Simulation summary

Experimentally, NiTi (phase not stated) has a formation enthalpy of -66.53 kJ/mol (298 K). NiTi (I4/mmm) was studied in PET-OMat-S (machine-learned potential), where its E_form equals -0.37 eV atom⁻¹.
Within PW91, LiSbTe2 (R-3m, no. 166) (remark: doubtful: it includes the strain energy of another functional's geometry) is found to have an E_form of -0.44 eV atom⁻¹.